| Crystal | Space group | Case | Functional | Remark | Result |
|---|---|---|---|---|---|
| diamond cubic silicon | Fd-3m | F interstitial neighboring a F interstitial, minimum-energy configuration at every charge state | hybrid DFT (HSE06) | the pair may not be bound | change in formation energy at a hydrostatic volume change of +1.5% (charge +2, Fermi level at the valence band top) -236 meV |
| amorphous In-Ga-Zn-O (In:Ga:Zn = 5:1:3) | - | O atom (bonded to 3 In and 1 Zn; 2.94 Å from the defect) at an O vacancy holding two H (charge +2; as one H on metal and a hydroxyl; the missing O was bonded to 2 In and 1 Zn; nearest metals In at 2.0 Å, In at 2.1 Å, Zn at 2.3 Å, In at 3.2 Å and Zn at 3.3 Å) | DFT (r2SCAN) | not checked against measurements; a learned potential made the glass; without the cell's charged background, about 0.2 eV higher per unit of positive charge; with the core hole its sign may differ | initial-state O 1s binding-energy shift (relative to its element's mean in the defect-free film) -0.02 eV; initial-state O 1s binding-energy shift (relative to the same atom without the defect) -0.10 eV |
| atomic O adsorbed on Si0.5Ge0.5(100), with OH on each dimer's Si and H on its Ge, on alternate sides of the row | - | coverage of 0.82 × 10¹⁴ cm⁻² | r²SCAN+rVV10 | one random arrangement of the alloy; a bond of the surface opens | shortest bond from adsorbate O to surface Si 1.63 Å |
| alpha-Al2O3 | R-3c | Nb on Al's site, charge -1, 3 unpaired electrons, no free-carrier scattering, 1e20 defects/cm³ | PBEsol (partly with r²SCAN force constants) + T-matrix and Boltzmann transport | the same calculation in r2SCAN missed its lab check on dopants that give free carriers; the defect's scattering is probably a little low; leaves out scattering by the defect's spin or reorientation | mean phonon-defect scattering rate (2 THz) 1.8 ns⁻¹; mean phonon-defect scattering rate (3 THz) 14 ns⁻¹; mean phonon-defect scattering rate (4 THz) 110 ns⁻¹; mean phonon-defect scattering rate (6 THz) 200 ns⁻¹; mean phonon-defect scattering rate (8 THz) 140 ns⁻¹; mean phonon-defect scattering rate (12 THz) 150 ns⁻¹ |
| Ag(111) single-crystal surface | - | - | r²SCAN+rVV10 | - | d-band centre of top-layer Ag relative to the Fermi level -4.45 eV |
| amorphous In-Ga-Zn-O (In:Ga:Zn = 1:3:6) | - | O atom (bonded to 1 In and 3 Zn; to 1 In and 2 Zn without the defect; 2.84 Å from the defect) at interstitial H (charge -1; as a hydroxyl; nearest metals Zn at 2.5 Å, Zn at 2.6 Å, In at 2.7 Å, Ga at 3.0 Å and Zn at 3.0 Å) | LAK on r²SCAN geometries | such values missed their lab check; a learned potential made the glass; it may ionize in a larger cell; metals trap two of the electrons, and in HSE06 such forms are almost never as stable as charge +1; includes a lasting rearrangement of the glass | quadrupole coupling C_Q of ¹⁷O 4.21 MHz |
| low-density amorphous InGaZnO4 (5.53 g/cm³) | - | O atom (bonded to 1 In, 1 Ga and 1 Zn; to 1 In, 2 Ga and 1 Zn without the defect; 2.77 Å from the defect) at an O vacancy (charge 0; the missing O was bonded to 1 In, 1 Ga and 1 Zn; nearest metals Ga at 1.6 Å, In at 1.8 Å, Zn at 1.9 Å, Zn at 3.1 Å and Zn at 3.1 Å) | DFT (r2SCAN) | not checked against measurements; a learned potential made the glass; includes a lasting rearrangement of the glass; with the core hole its sign may differ | initial-state O 1s binding-energy shift (relative to its element's mean in the defect-free film) -0.19 eV; initial-state O 1s binding-energy shift (relative to the same atom without the defect) -0.54 eV |
| Cr–Zr pair (neutral atoms, isolated) | - | lowest-lying state found, measured from the free-atom dissociation limit | scalar-relativistic LDA | not checked against measurements | interaction energy (0.6 Å apart) 894.7 eV; interaction energy (0.7 Å apart) 518.9 eV; interaction energy (0.8 Å apart) 293.1 eV; interaction energy (0.9 Å apart) 167.0 eV; interaction energy (1 Å apart) 96.42 eV; interaction energy (1.1 Å apart) 55.47 eV |